Li₂BaMg₂GeTe₂ (R3̄m, No. 166) by HSE06 → computed least direct gap 1.42 eV, computed band gap with spin-orbit coupling 0.80 eV
tantalum sulfide (Ta₁₆S₃₁) (R3m, No. 160) by r²SCAN → formation energy -1.18 eV per atom
In₂(CN₂)₃ (P312, No. 149) by r²SCANh → formation energy -0.02 eV per atom
indium gallium tin oxide (In₃Ga₂₇Sn₂O₄₈) (P1, No. 1) by r²SCANh → computed band gap 0.70 eV
lanthanum trialuminide (LaAl₃) (Cmcm, No. 63) by r²SCAN → magnetic moment 0.00 μB per atom
intermetallic ReCo₃Al₄ (R3̄m, No. 166) by r²SCAN → bulk modulus 201 GPa
AgGaV2O7 (P21/c) by HSE06 → computed least direct gap 4.28 eV, density 4.15 g/cm³, energy above competing phases 35 meV/atom
AlAsO4 (C2221) by r²SCAN → formation energy -2.16 eV per atom; vs experiment: AlAsO4 (P3121): formation enthalpy = -1431.1 kJ/mol, or -2.4721 eV/atom (298.15 K)
delafossite CuGaO2 (R-3m) by r²SCAN → shear modulus 66 GPa, Young's modulus 177 GPa
CrNb₄V₂SiO₂₀ (P2, No. 3) by r²SCAN+rVV10 → volume 12.5 Å³ per atom
aluminum hafnium tantalum oxide (AlHf₂TaO₈) (P2, No. 3) by r²SCAN → formation energy -3.46 eV per atom
lanthanum aluminum sulfide (La₃AlS₆) (Cmc2₁, No. 36) by HSE06 → volume 26.1 Å³ per atom